DFT results

Formula, Symmetry, Theory, Result
AgCuCl2, R3m, r2SCAN+rVV10, ΔE_f -0.6 eV per atom
Na₃Cd₂IrO₆, No. 12, PBE, ΔE_f -1.2 eV per atom
Nb4C2N, P2/c, r2SCAN, magnetization M 0.0 μB per atom
La₂CdTe₄, No. 227, HSE06, computed min. direct gap 0.71 eV